DFT results

crystal, space group, system, method, computed min. direct gap [eV]
NaLiNb2O6, No. 146, biaxially strained by +1.6% in the (0001) plane, GLLB-SC, 6.495
MoSeTe, P-6m2, +1.5% uniaxial strain along [1-100], optB88-vdW, 0.323